Calculations on tetragonal LaFrTe₄ [No. 125] with r²SCAN+rVV10 yield an EFG tensor eigenvalue V_zz for Fr of -15.0 ×10²¹ V/m², a η of the EFG at Fr of 0.00, an EFG tensor eigenvalue V_zz for La of 2.09 ×10²¹ V/m², a η of the EFG at La of 0.00, an absolute value of eQV_zz/h at the lanthanum nucleus of 10.4 MHz and a highest NQR transition frequency for La of 2.23 MHz.
With DFT (r2SCAN), we obtain for orthorhombic Ir₃Rh₃V₂ [No. 47] an EFG tensor eigenvalue V_zz for V of 0.49 ×10²¹ V/m², a η of the EFG at V of 0.94, an absolute value of eQV_zz/h at the vanadium nucleus of 0.616 MHz and a highest NQR transition frequency for V of 0.120 MHz.
With r²SCAN+rVV10, we obtain for rhombohedral PtNa₂Br₆ [No. 148] an EFG tensor eigenvalue V_zz for Na of 0.37 ×10²¹ V/m², a η of the EFG at Na of 0.00, an absolute value of eQV_zz/h at the sodium nucleus of 0.925 MHz, a highest NQR transition frequency for Na of 0.463 MHz, an EFG tensor eigenvalue V_zz for Br of 54.9 ×10²¹ V/m² and a η of the EFG at Br of 0.06.
Calculations on monoclinic ZnPbAgCl₅ [No. 15] with r²SCAN+rVV10 yield an EFG tensor eigenvalue V_zz for Ag of 9.56 ×10²¹ V/m², a η of the EFG at Ag of 0.99, an EFG tensor eigenvalue V_zz for Pb of 13.1 ×10²¹ V/m², a η of the EFG at Pb of 0.64, an EFG tensor eigenvalue V_zz for Zn of 1.94 ×10²¹ V/m² and a η of the EFG at Zn of 0.01.
Calculations on Sr2Ag(PO4)2 [C2/m] with DFT (r2SCAN) yield an EFG tensor eigenvalue V_zz for P of -2.07 ×10²¹ V/m² and a η of the EFG at P of 0.97.
Calculations on rhombohedral Ru₂FrO₈ [No. 166] with DFT (r2SCAN) yield an EFG tensor eigenvalue V_zz for Fr of -5.57 ×10²¹ V/m², a η of the EFG at Fr of 0.00, an EFG tensor eigenvalue V_zz for Ru of -2.22 ×10²¹ V/m², a η of the EFG at Ru of 0.00, an absolute value of eQV_zz/h at the ruthenium nucleus of 24.7 MHz and a highest NQR transition frequency for Ru of 7.42 MHz.
Calculations on tetragonal Ga₃Cu₄Y₂Si [No. 115] with DFT (r2SCAN) yield an EFG tensor eigenvalue V_zz for Y of 3.08 ×10²¹ V/m², a η of the EFG at Y of 0.50, an EFG tensor eigenvalue V_zz for Si of -2.99 ×10²¹ V/m² and a η of the EFG at Si of 0.00.
With DFT (r2SCAN), we obtain for monoclinic Sc₄N [No. 15] an EFG tensor eigenvalue V_zz for N of 0.49 ×10²¹ V/m², a η of the EFG at N of 0.43, an absolute value of eQV_zz/h at the nitrogen nucleus of 0.244 MHz and a highest NQR transition frequency for N of 0.209 MHz.
Calculations on orthorhombic RuTiHf [No. 74] with DFT (r2SCAN) yield an EFG tensor eigenvalue V_zz for Hf of 8.45 ×10²¹ V/m², a η of the EFG at Hf of 0.01, an absolute value of eQV_zz/h at the hafnium nucleus of 688 MHz, a highest NQR transition frequency for Hf of 147 MHz, an EFG tensor eigenvalue V_zz for Ti of 2.89 ×10²¹ V/m² and a η of the EFG at Ti of 0.12.
Calculations on tetragonal Al₂Pd₂Ca [No. 139] with DFT (r2SCAN) yield an EFG tensor eigenvalue V_zz for Ca of 0.64 ×10²¹ V/m², a η of the EFG at Ca of 0.00, an absolute value of eQV_zz/h at the calcium nucleus of 0.631 MHz and a highest NQR transition frequency for Ca of 0.135 MHz.
Calculations on monoclinic Pt₂ZnRb₂O₆ [No. 12] with DFT (r2SCAN) yield an EFG tensor eigenvalue V_zz for Rb of -11.4 ×10²¹ V/m², a η of the EFG at Rb of 0.05, an absolute value of eQV_zz/h at the rubidium nucleus of 36.9 MHz, a highest NQR transition frequency for Rb of 18.5 MHz, an EFG tensor eigenvalue V_zz for Zn of 5.11 ×10²¹ V/m² and a η of the EFG at Zn of 0.10.
With DFT (r2SCAN), we obtain for Na3RhH6 [Pnma] an EFG tensor eigenvalue V_zz for Rh of 1.68 ×10²¹ V/m² and a η of the EFG at Rh of 0.40.
Calculations on monoclinic Sn₂URb₃S₆ [No. 12] with r²SCAN+rVV10 yield an EFG tensor eigenvalue V_zz for Sn of -0.65 ×10²¹ V/m² and a η of the EFG at Sn of 0.71.
Calculations on orthorhombic IrNiO₄ [No. 65] with r²SCAN+U yield an EFG tensor eigenvalue V_zz for Ni of 0.53 ×10²¹ V/m², a η of the EFG at Ni of 0.52, an absolute value of eQV_zz/h at the nickel nucleus of 2.09 MHz and a highest NQR transition frequency for Ni of 1.09 MHz.
Calculations on orthorhombic PuBrF₂ [No. 63] with r²SCAN+U yield an EFG tensor eigenvalue V_zz for Br of 14.0 ×10²¹ V/m², a η of the EFG at Br of 0.93, an absolute value of eQV_zz/h at the bromine nucleus of 105 MHz, a highest NQR transition frequency for Br of 59.4 MHz, an EFG tensor eigenvalue V_zz for F of -4.10 ×10²¹ V/m² and a η of the EFG at F of 0.29.
With r²SCAN+U, we obtain for triclinic CuCa₂BaF₈ [No. 2] an EFG tensor eigenvalue V_zz for Ba of -17.1 ×10²¹ V/m², a η of the EFG at Ba of 0.93, an absolute value of eQV_zz/h at the barium nucleus of 97.6 MHz, a highest NQR transition frequency for Ba of 55.5 MHz, an EFG tensor eigenvalue V_zz for Ca of 1.81 ×10²¹ V/m² and a η of the EFG at Ca of 0.71.
With DFT (r2SCAN), we obtain for tetragonal Au₂Cu₅Ge [No. 139] an EFG tensor eigenvalue V_zz for Ge of 2.58 ×10²¹ V/m², a η of the EFG at Ge of 0.00, an absolute value of eQV_zz/h at the germanium nucleus of 12.2 MHz and a highest NQR transition frequency for Ge of 2.04 MHz.
With DFT (r2SCAN), we obtain for rhombohedral Pu₂ThC₂ [No. 166] an EFG tensor eigenvalue V_zz for Th of -29.9 ×10²¹ V/m², a η of the EFG at Th of 0.00, an absolute value of eQV_zz/h at the thorium nucleus of 2247 MHz, a highest NQR transition frequency for Th of 674 MHz, an EFG tensor eigenvalue V_zz for C of 0.08 ×10²¹ V/m² and a η of the EFG at C of 0.00.
Calculations on triclinic C₈H₆F₃NO [No. 2] with r²SCAN+rVV10 yield an EFG tensor eigenvalue V_zz for O of -13.5 ×10²¹ V/m², a η of the EFG at O of 0.52, an absolute value of eQV_zz/h at the oxygen nucleus of 8.37 MHz, a highest NQR transition frequency for O of 2.40 MHz, an EFG tensor eigenvalue V_zz for N of -5.87 ×10²¹ V/m² and a η of the EFG at N of 0.34.
Calculations on PuCuIn5 [P4/mmm] with DFT (r2SCAN) yield an EFG tensor eigenvalue V_zz for Cu of -0.86 ×10²¹ V/m², a η of the EFG at Cu of 0.00, an absolute value of eQV_zz/h at the copper nucleus of 4.58 MHz and a highest NQR transition frequency for Cu of 2.29 MHz.
With r²SCAN+U, we obtain for MgFe2SnO6 [R3] an EFG tensor eigenvalue V_zz for Mg of 0.53 ×10²¹ V/m², a η of the EFG at Mg of 0.00, an absolute value of eQV_zz/h at the magnesium nucleus of 2.55 MHz, a highest NQR transition frequency for Mg of 0.766 MHz, an EFG tensor eigenvalue V_zz for Sn of 3.17 ×10²¹ V/m² and a η of the EFG at Sn of 0.00.
Calculations on orthorhombic GaAuLa₄N [No. 63] with DFT (r2SCAN) yield an EFG tensor eigenvalue V_zz for Ga of 3.55 ×10²¹ V/m², a η of the EFG at Ga of 0.15, an absolute value of eQV_zz/h at the gallium nucleus of 14.7 MHz, a highest NQR transition frequency for Ga of 7.37 MHz, an EFG tensor eigenvalue V_zz for N of 2.25 ×10²¹ V/m² and a η of the EFG at N of 0.05.
With DFT (r2SCAN), we obtain for hexagonal BiGa₅Ba₅ [No. 187] an EFG tensor eigenvalue V_zz for Bi of -1.72 ×10²¹ V/m², a η of the EFG at Bi of 0.00, an absolute value of eQV_zz/h at the bismuth nucleus of 17.6 MHz and a highest NQR transition frequency for Bi of 2.93 MHz.
Calculations on triclinic NbV₅P₆O₂₄ [No. 1] with r²SCAN+U yield an EFG tensor eigenvalue V_zz for Nb of -1.70 ×10²¹ V/m², a η of the EFG at Nb of 0.60, an absolute value of eQV_zz/h at the niobium nucleus of 13.1 MHz and a highest NQR transition frequency for Nb of 2.13 MHz.